DFT results

An O atom (bonded to 1 In, 1 Ga and 1 Zn; 3.66 Å from the defect) at interstitial H (charge -1; as a hydroxyl; nearest metals Ga at 2.6 Å, In at 2.7 Å, In at 2.7 Å, In at 2.9 Å and Zn at 3.0 Å) in amorphous InGaZnO4 with a low mass density of 5.24 g cm⁻³ was studied in LAK on r2SCAN geometries (remark: such values missed their lab check; a learned potential made the glass; metals trap two of the electrons, and in HSE06 such forms are almost never as stable as charge +1; includes a lasting rearrangement of the glass), where its ¹⁷O C_Q equals -5.10 MHz.